At the PBE level, a neutral H interstitial in tetragonal LaC2 (I4/mmm) (24-atom cell) shows a density of states within about 0.4 eV of the Fermi level of 0.325 states/eV per atom.
According to PBEsol, a neutral C-on-Si antisite in WSiC2 (R3m) (28-atom cell) has a density of states within about 0.4 eV of the Fermi level of 0.374 states/eV per atom.
According to vdW-DF-C09, a neutral C vacancy (site 4 of 5) in W4MoC5 (Cm) (30-atom cell) has a density of states within about 0.4 eV of the Fermi level of 0.251 states/eV per atom.
At the PBE level, LiRh (#187) (remark: doubtful) shows a density of states within about 0.4 eV of the Fermi level of 0.664 states/eV per atom.
According to r2SCAN+rVV10, RhAsSe$_3$ (#12) has a density of states within about 0.4 eV of the Fermi level of 0.146 states/eV per atom.
At the r2SCAN level, the point defect Zn$_{\mathrm{Pt}}$ (site 1 of 3) in Pt$_3$Al (#127) (dopant: Zn, 8.33%) shows a density of states within about 0.4 eV of the Fermi level of 0.353 states/eV per atom.
At the PBE+D3(BJ) level, the neutral point defect Se$_{\mathrm{i}}$ in ordered Hf$_{0.5}$Zr$_{0.5}$SeTe (#6) (cell size N$_{atoms}$ = 24) shows a density of states within about 0.4 eV of the Fermi level of 0.356 states/eV per atom.
At the PBE level, the point defect In$_{\mathrm{Ge}}$ (site 2 of 4) in PdNi$_7$Ge$_4$Si$_4$ (#6) (dopant: In, 12.5%) shows a density of states within about 0.4 eV of the Fermi level of 0.318 states/eV per atom.